When rhombohedral Ca2 Pd3 Sb1 (space group R-3m, #166) is calculated with GGA-PBEsol, the intrinsic resistivity at 300 K is 15 micro-ohm cm.
We ran r²SCAN on rhombohedral Ca2 Pt3 Zn1 (space group R-3m, #166) and found that its ρ is 11.02 g/cc, its cohesive energy is 4.76 eV/atom and its total density of states (TDOS) at EF is 0.296 per eV per atom.
We ran r²SCAN on cubic Li1 Pb6 Y2 (space group Fm-3m, #225) and found that its ρ is 9.53 g/cc, its signed distance to the hull of all other phases (positive above) is 168 meV per atom, its cohesive energy is 3.21 eV/atom and its total density of states (TDOS) at EF is 0.48 per eV per atom.
We ran r²SCAN on tetragonal Pt8 V1 (space group I4/mmm, #139) and found that its spectral width of the hyperbolic region is 0.00 eV, its CIELAB chroma is 2, its lightness in CIE L*a*b* colour space is 90, its a* (redness/greenness) is 0.00, its b* is 2 and its minimum ħω_p over polarizations is 5.30 eV.
We ran DD-r2SCANH with spin-orbit coupling on trigonal Hf1 Li2 N2 (space group P-3m1, #164) and found that its lowest direct band-to-band transition energy minus band gap in DD-r2SCANH is 0.88 eV.
When A15 Mo3Si (space group Pm-3n, #223) is calculated with GGA-PBEsol, the coherence length ξ of the defect-free superconductor is 1127 nm, the λ⟨ω²⟩ is 292 meV², the London penetration depth λL in the clean limit is 41 nm and the logarithmically averaged phonon energy ħω_log is 25.0 meV.
We ran r²SCAN on tetragonal Co1 Ga5 Y1 (space group P4/mmm, #123) and found that its average volume per atom is 17 Å^3/atom.
We ran HSE on orthorhombic Br1 La1 S1 (space group Pnma, #62) and found that its calculated VBM–CBM gap is 3.6 eV.
When tetragonal O6 Re1 V1 (space group P4mm, #99) is calculated with r²SCAN, the E_form is -2.0 eV/atom.
When GdCo12B6 (space group R-3m) is calculated with PBEsol, Reuss's bound at 300 K, the bulk modulus in the Reuss approximation at 300 K calculated with the PBEsol functional is 228.4 GPa.
We ran HSE on HgZnGeSe4 (space group I-4) and found that its calculated smallest valence-to-conduction band separation at the same k-point is 1.59 eV.
We ran r²SCAN on hexagonal Ca1 Si1 Zn1 (space group P63/mmc, #194) and found that its ρ(300 K) for 8 nm × 8 nm wire from r2SCAN is 179.1 micro-ohm cm.
When monoclinic Al1 Br1 Cl1 (space group C2/m, #12) is calculated with r2SCAN+rVV10, the ρ is 2.71 g/cc, the signed distance to the hull of all other phases (positive above) is 97 meV per atom and the cohesive energy is 3.46 eV/atom.
We ran r²SCAN on Ca2Ge (space group Pnma) and found that its high-frequency dielectric constant is 12.81, its frequency of the lowest-lying optic mode at the zone centre is 74 1/cm and its highest zone-centre vibrational frequency including the LO shift is 231 1/cm.
When rhombohedral Na2 P2 Rb2 Zn1 (space group R-3m, #166) (gap: HSE06, wavelength: 589, thickness: 500) is calculated with r²SCAN, the calculated Kane energy at the minimum direct band gap is 0.00 eV.
Experiment gives Cs3Sb2I9 (P-3m1) a band gap of 2.05 eV (layered perovskite). When 2D layered perovskite Cs3Sb2I9 is calculated with DD-r2SCANH with spin-orbit coupling, the calculated VBM–CBM gap is 2.1 eV.
When monoclinic Br3 Y2 (space group C2/m, #12) is calculated with r2SCAN+rVV10, the E_form is -1.8 eV/atom.
As measured, Cu3SbS4 (I-42m) has a band gap of 0.74 eV (famatinite, 298 K). We ran HSE on famatinite Cu3SbS4 (space group I-42m, #121) and found that its calculated smallest valence-to-conduction band separation at the same k-point is 0.42 eV.
When tetragonal Be1 Zr2 (space group I4/mmm, #139) is calculated with GGA-PBE, the average volume per atom is 19 Å^3/atom.
When monoclinic Hf1 Se4 Sn1 Tl2 (space group C2/c, #15) is calculated with G0W0@r2SCAN (with r2SCAN's spin-orbit coupling added), the calculated lowest direct energy gap at the G0W0 level including spin–orbit interaction is 1.93 eV and the calculated G₀W₀+SOC gap difference Eg(direct) − Eg(fundamental) is 0.82 eV.
We ran r2SCAN, for the best-conducting or the mean polarisation on hexagonal Fe1 Si3 Th2 (space group P6/mmm, #191) (remark: above a zero of ε1 at 0.45 eV that is too damped to count) and found that its energy of the first plasmon for the polarisation of highest conductivity or averaged over polarisations is 15.87 eV.
When LiMg2In2 (space group Cmcm) is calculated with GGA-PBEsol, the average volume per atom is 21 Å^3/atom.
When monoclinic Br2 Nb1 O1 (space group Cm, #8) is calculated with rev-vdW-DF2, the E_form is -1.6 eV/atom.
When orthorhombic S2 Se1 Sn3 (space group Pnma, #62) is calculated with r²SCAN, the E_form is -0.5 eV/atom.
We ran r2SCAN with the coupling to phonons on hexagonal Cu1 N1 Ti2 (space group P63/mmc, #194) and found that its electronic specific heat coefficient γ calculated with r2SCAN is 5.06 mJ/(mol K²).
When trigonal Ca1 N2 Sn2 (space group P-3m1, #164) is calculated with r2SCAN+rVV10, the static k value is 18.
We ran r2SCAN with spin-orbit coupling on tetragonal ordered Hg0.5Zn0.5Po (space group I-42d, #122) and found that its E_inv (r2SCAN, negative for inverted bands) is -1.53 eV.
When rhombohedral Cl3 Ge1 K1 (space group R-3, #148) is calculated with r2SCAN+rVV10, the signed distance to the hull of all other phases (positive above) is 70 meV per atom.
We ran r2SCAN+rVV10 on zinc-blende CuCl (space group F-43m) and found that its separation ΔE between the top valence band and the next lower band at the hole band edge is 0.00 eV, its minimum splitting between the top two valence bands near the VBM is 0.00 eV, its splitting between the spin-up and spin-down conduction band minima is 0.00 eV and its depth of the highest opposite-spin valence state below the valence band maximum is 0.00 eV.
When monoclinic Br3 Nb1 O1 (space group C2, #5) is calculated with HSE, the calculated VBM–CBM gap is 3.0 eV.
We ran r2SCAN+rVV10 on orthorhombic Hf1 S3 Sr1 (space group Pnma, #62) and found that its static k value is 20.
We ran r²SCAN on trigonal As1 Cd1 Sc1 Se1 (space group P3m1, #156) and found that its electron effective mass in the lightest direction is 0.61 m₀, its heaviest principal electron mass is 0.88 m₀, its m*_DOS,e is 2.16 m₀, its interband spacing to the next-higher band at the electron band edge is 1.35 eV, its minimum interband spacing to the next-higher band over near-edge electron states is 1.07 eV and its splitting between the spin-up and spin-down conduction band minima is 0.00 eV.